First-principles data

formula  method  remark  result
O at an interstitial site in amorphous In-Ga oxide (In:Ga = 1:5 at. ratio)  HSE06  a learned potential made the glass; not checked against measurements; it may sooner change its charge at most sites; a lower hop is often missed  standard deviation over sites of the lowest single-hop barrier (charge 0, the O-O bond passes to another pair of O) 0.18 eV
O vacancy in amorphous Al–Sn–Zn–O with a cation ratio Al:Sn:Zn of 1:2:4  HISS  a learned potential made the glass; not checked against measurements  σ over sites of the lowest single-hop barrier for vacancy migration, charge +2 0.43 eV
O-site F dopant in low-density a-InGaZnO₄ (4.75 g/cc)  r2SCAN  a learned potential made the glass; not checked against measurements; a lower hop is often missed; one hop doesn't show how mobile it is  standard deviation over sites of the lowest single-hop barrier for F migration, charge +1 0.44 eV
missing oxygen atom in amorphous In-Sn oxide with an In-to-Sn atomic ratio of 5:1  HISS  a learned potential made the glass; not checked against measurements  σ over sites of the lowest single-hop barrier for vacancy migration, charge +2 0.49 eV